Calculated properties

4H-SiC, (Sc_Si + C_i) complex, 4H host, defect with charge -1 and Cs point-group symmetry by PBEsol at r2SCAN's lattice → carbon–carbon bond distance in the defect centre 1.360 Å